With DFT-r2SCAN, we obtain for the (21-31) face of Zr₂Nb₃Re (R-3m, rhombohedral) a workfunction of 3.43 eV.
Calculations on the (111) face of La₂In₃Sn₃ (Pmmm, orthorhombic) with DFT-r2SCAN yield a workfunction of 3.61 eV.
With r2SCAN+rVV10, we obtain for the (001) face of TaMoN (P4/nmm, tetragonal) a workfunction of 2.76 eV.
Calculations on the (001) face of TaNb₅C₄ (C2/m, monoclinic) with r2SCAN+rVV10 yield a workfunction of 3.38 eV.
With DFT-r2SCAN, we obtain for the (11-21) face of CaCu5-type SrPt₅ a workfunction of 4.57 eV.
With DFT-r2SCAN, we obtain for the (001) surface of TbAl4 (Imma) a workfunction of 4.06 eV.
Calculations on the (010) face of Ti₄Mo₂Si₅ (Ibam, orthorhombic) with DFT-r2SCAN yield a workfunction of 4.56 eV.
Calculations on the (0001) face of TiPtAl (P6₃/mmc, hexagonal) with DFT-PBEsol yield a workfunction of 3.73 eV.
With DFT-r2SCAN, we obtain for the (301) surface of VPt8 (I4/mmm) a workfunction of 5.46 eV.
Calculations on the (102) face of Ti₂ZnAl (P4/mmm, tetragonal) with DFT-PBEsol yield a workfunction of 4.39 eV.
Calculations on the (121) face of YFe₄Si₂ (Pnnm, orthorhombic) with DFT-r2SCAN yield a workfunction of 4.09 eV.
Calculations on the (100) face of Ag₃ZrTe₄ (P-43m, cubic) with r2SCAN+rVV10 yield a workfunction of 5.10 eV.
Calculations on the (211) surface of WTc2Si (Fm-3m) with DFT-r2SCAN yield a workfunction of 4.40 eV.
Calculations on the (110) face of osmium disilicide (OsSi₂) (Cmce, orthorhombic) with r2SCAN+rVV10 yield a workfunction of 4.96 eV.
With DFT-r2SCAN, we obtain for the (001) surface of YZrNi2 (P21/m) (no spin) a workfunction of 2.35 eV.
With DFT-r2SCAN, we obtain for the (112) face of tetragonal pentatantalum trisilicide a workfunction of 3.88 eV.
With DFT-r2SCAN, we obtain for the (010) face of Ti₂VC₂ (C2/m, monoclinic) a workfunction of 3.98 eV.
Calculations on the (10-12) face of GeSiTe₃ (P-31m, trigonal) with DFT-r2SCAN yield a workfunction of 4.86 eV.
With r2SCAN+rVV10, we obtain for the (103) surface of TaCu (P4/nmm) a workfunction of 4.46 eV.
Calculations on the (01-11) face of BaSn₂ (P-3m1, trigonal) with r2SCAN+rVV10 yield a workfunction of 3.74 eV.
Calculations on the (110) face of TiTaRe₂ (Fm-3m, cubic) with DFT-r2SCAN yield a workfunction of 4.69 eV.
With r2SCAN+rVV10, we obtain for the (001) face of La₃CuSn₂ (Pnma, orthorhombic) a workfunction of 3.41 eV.
With DFT-r2SCAN, we obtain for the (101) face of Fe₈Ni (I4/mmm, tetragonal) a workfunction of 4.00 eV.
Calculations on the (103) face of Th₅As₄Se (Immm, orthorhombic) with r2SCAN+rVV10 yield a workfunction of 2.98 eV.